{"compound": "a-SiO2 with OH coverage of 4.1 nm⁻²", "system": "O atom (in C7H6O; bonded to C, and to Si of the surface; accepting an H bond from O) of reacted benzaldehyde (inserted into a surface Si-O bond), θ = 0.69 nm⁻²", "method": "r²SCAN+rVV10", "remark": "one small patch, and a learned potential made the glass; the surface is metastable, as it has a lower form; other products may be lower", "d_O-C [Å]": 1.43, "O–Si bond length to the surface [Å]": 1.64, "d(H···A) of the H-bond accepted from O [Å]": 1.85, "z coordinate relative to the highest non-hydrogen atom of the slab without adsorbate [Å]": -0.9}